First-principles data

r²SCAN on r²SCAN+rVV10 geometries run on clean TiN(100), C atom (bonded to 2 H and 2 C) of intact adsorbed Si(nPr)(OMe)3, coverage 0.56 × 10¹⁴ cm⁻² finished: initial-state Bader charge of C (no core hole) = 0.02 e
r²SCAN on r²SCAN+rVV10 geometries run on bare (1̄11) surface of monoclinic ZrO₂, C atom (in C12H10Co2O6; bonded to H, C and 2 Co) of reacted dicobalt hexacarbonyl tert-butylacetylene (rearranged), coverage 0.75 × 10¹⁴ cm⁻² (remark: other products may be lower) finished: initial-state Bader charge of C (no core hole) = -0.29 e, Bader charge on C in the core-hole state, including the charge of the hole = -1.10 e, Bader electron gain ΔN of the adsorbate in response to core ionization (overestimates the transferred charge) = 0.21
r²SCAN on r²SCAN+rVV10 geometries run on bare TiO₂ anatase (101) surface, C atom (in C6H14N; bonded to H, N and 2 C; C-N 1.47 Å, C-C 1.53 to 1.54 Å) of the adsorbed product of the step SiH3* → SiH2* + H* (earlier: SiH3(NiPr2) dissociates at its bond to NiPr2), coverage 0.86 × 10¹⁴ cm⁻² (remark: the product may have lower forms) finished: initial-state Bader charge of C (no core hole) = 0.39 e, Bader charge on C in the core-hole state, including the charge of the hole = -0.69 e, Bader electron gain ΔN of the adsorbate in response to core ionization (overestimates the transferred charge) = 0.25
r²SCAN on r²SCAN+rVV10 geometries run on hydroxylated MgO(111), with 13.1 bridging OH per nm², C atom (in C5H5MgO3; bonded to H and 2 C; C-C 1.36 to 1.46 Å) of the adsorbed product of the step O-Mg(C5H5)* + O3 → O-Mg(C5H5O3)* (earlier: MgCp2 binds at O-H and loses Cp as CpH), coverage 1.09 per nm² (remark: the product may have lower forms) finished: initial-state Bader charge of C (no core hole) = -0.08 e, Bader charge on C in the core-hole state, including the charge of the hole = -1.19 e, Bader electron gain ΔN of the adsorbate in response to core ionization (overestimates the transferred charge) = 0.11
r²SCAN on r²SCAN+rVV10 geometries run on a-Al₂O₃ functionalized with OH at 7.2 groups/nm², C atom (bonded to H and 2 C; one of 5 alike) of intact adsorbed SiPh(OMe)3, coverage 0.45 × 10¹⁴ cm⁻² (remark: one small patch, and a learned potential made the glass; the surface is metastable, as it has a lower form) finished: initial-state Bader charge of C (no core hole) = -0.13 e, Bader charge on C in the core-hole state, including the charge of the hole = -1.22 e, Bader electron gain ΔN of the adsorbate in response to core ionization (overestimates the transferred charge) = 0.07, peak-to-peak variation of the initial-state carbon 1s shift among like atoms = 0.22 eV
r²SCAN on r²SCAN+rVV10 geometries run on bare Co(0001), C atom (bonded to 4 C) of intact adsorbed tBuCOOH, coverage 1.19 per nm² (remark: the hole is probably overscreened in this small cell; a charge-transfer final state, so the main line may lie higher) finished: Bader charge on C in the core-hole state, including the charge of the hole = -0.98 e, Bader electron gain ΔN of the adsorbate in response to core ionization (overestimates the transferred charge) = 0.55
r2SCAN meta-GGA run on Mo in Im3̄m, #229, cleavage along a (100) plane decorated with C interstitials, 2.52 C atoms/nm² (1 per 4 primitive in-plane cells), charge-neutral supercell, cleavage plane between atomic layers 1.58 Å apart, C in the crystal prior to cleavage (remark: r2SCAN probably overstates the clean faces' magnetism) finished: partial charge on carbon from Bader analysis = -1.53 e, shortest carbon-molybdenum distance = 1.966 angstrom, sheet-normal dilatation = 0.23 angstrom
r²SCAN on r²SCAN+rVV10 geometries run on clean bixbyite In₂O₃(111) surface, C atom (bonded to 3 H and N; one of 2 alike) of intact adsorbed SiMe3(NMe2), coverage 0.56 × 10¹⁴ cm⁻² finished: initial-state Bader charge of C (no core hole) = 0.25 e, Bader charge on C in the core-hole state, including the charge of the hole = -0.79 e, Bader electron gain ΔN of the adsorbate in response to core ionization (overestimates the transferred charge) = 0.14, peak-to-peak variation of the initial-state carbon 1s shift among like atoms = 0.06 eV
r²SCAN on r²SCAN+rVV10 geometries run on uncovered (111) face of rhodium, C atom (bonded to 3 H and C) of intact adsorbed Pt(MeCp)Me3, coverage 1.01 × 10¹⁴ cm⁻² (remark: partly dissociated, with a bond stretched by over 18%) finished: initial-state Bader charge of C (no core hole) = -0.01 e, Bader charge on C in the core-hole state, including the charge of the hole = -1.14 e, Bader electron gain ΔN of the adsorbate in response to core ionization (overestimates the transferred charge) = 0.67
r²SCAN on r²SCAN+rVV10 geometries run on bare (1̄11) surface of monoclinic HfO₂, C atom (in C8H24N4Ta; bonded to 3 H and N; one of 8 alike) of the adsorbed product of the step Ta(NMe2)5 → Ta(NMe2)4* + NMe2*, coverage 0.76 × 10¹⁴ cm⁻² (remark: the product may have lower forms) finished: initial-state Bader charge of C (no core hole) = 0.33 e, Bader charge on C in the core-hole state, including the charge of the hole = -0.78 e, Bader electron gain ΔN of the adsorbate in response to core ionization (overestimates the transferred charge) = 0.15, peak-to-peak variation of the initial-state carbon 1s shift among like atoms = 0.70 eV
r²SCAN on r²SCAN+rVV10 geometries run on α-cristobalite SiO2(101) with 2.4 OSiMe3 and 2.4 OH per nm², C atom (in a molecule with no bond to the surface; bonded to 2 O and C) of intact adsorbed CF3COOH, coverage 0.61 per nm² (remark: one of several forms of this termination; at best metastable, as a reacted form is lower; less sure, as electrons probably drifted into a level that the hole pulls down) finished: Bader charge on C in the core-hole state, including the charge of the hole = 0.56 e, Bader electron gain ΔN of the adsorbate in response to core ionization (overestimates the transferred charge) = 0.26
r²SCAN on r²SCAN+rVV10 geometries run on uncovered (0001) face of ruthenium, C atom (bonded to 2 H, N and C; C-N 1.45 Å, C-C 1.53 Å) of intact adsorbed Zr(NEtMe)4, coverage 0.63 × 10¹⁴ cm⁻² finished: initial-state Bader charge of C (no core hole) = 0.43 e
r2SCAN meta-GGA run on 4H-SiC in P6₃mc, #186, gold on the silicon site, 4H host, defect of charge -3 at the Si site having 4 C atoms between 1.89 and 1.90 Å away finished: average Bader charge of 4 C atoms 2.2 Å from the defect center = -2.49 e, average Bader charge of 11 Si atoms 3.1 Å from the defect center = 2.74 e
r²SCAN on r²SCAN+rVV10 geometries run on Si(100)-(2×1), with one F on each dimer atom, C atom (in C8H24N4Zr; bonded to 3 H and N; one of 8 alike) of reacted Zr(NMe2)4 (split into C4H12F2N2Zr (with F2 from the slab, with no bond to the surface) and 2 × C2H6N (on Si)), coverage 0.85 per nm² (remark: other products may be lower) finished: initial-state Bader charge of C (no core hole) = 0.39 e, Bader charge on C in the core-hole state, including the charge of the hole = -0.76 e, Bader electron gain ΔN of the adsorbate in response to core ionization (overestimates the transferred charge) = 0.16, peak-to-peak variation of the initial-state carbon 1s shift among like atoms = 0.63 eV
r²SCAN on r²SCAN+rVV10 geometries run on a-Ta₂O₅ functionalized with OH at 4.7 groups/nm², C atom (in C8H20N2OTa; bonded to N and 3 C) of the adsorbed product of the step O-Ta(NtBu)(NEt2)2* + H2O → O-Ta(NtBu)(NEt2)(OH)* + HNEt2 (earlier: Ta(NtBu)(NEt2)3 binds at O-H and loses NEt2 as HNEt2), coverage 0.79 × 10¹⁴ cm⁻² (remark: one small patch, and a learned potential made the glass; the surface is metastable, as it has a lower form; the product may have lower forms) finished: initial-state Bader charge of C (no core hole) = 0.48 e, Bader charge on C in the core-hole state, including the charge of the hole = -0.67 e, Bader electron gain ΔN of the adsorbate in response to core ionization (overestimates the transferred charge) = 0.10
r²SCAN on r²SCAN+rVV10 geometries run on a-InGaZnO₄ functionalized with OH at 6.9 groups/nm², C atom (in C12H33N4Zr; bonded to 2 H, N and C; one of 4 alike) of reacted Zr(NEtMe)4 (turned into C12H33N4Zr (with H from the slab, on Ga and O)), coverage 0.43 × 10¹⁴ cm⁻² (remark: one small patch, and a learned potential made the glass; the surface is metastable, as it has a lower form; other products may be lower) finished: initial-state Bader charge of C (no core hole) = 0.37 e, Bader charge on C in the core-hole state, including the charge of the hole = -0.74 e, Bader electron gain ΔN of the adsorbate in response to core ionization (overestimates the transferred charge) = 0.14, peak-to-peak variation of the initial-state carbon 1s shift among like atoms = 0.54 eV